r²SCAN+rVV10 predicts that initially bare Si0.5Ge0.5(100), with buckled dimers (p(2×2)), after adsorbing 13.1 O per nm² (1.23 nm² cell) (remark: a rebuilt layer, which a real surface needn't reach; one random arrangement of the alloy; this method missed its lab check on level shifts) has a valence-band maximum (VBM) of the upper half-slab on the absolute vacuum scale of -4.75 eV and a LUMO energy of the top half of the slab with respect to the vacuum level of -3.46 eV.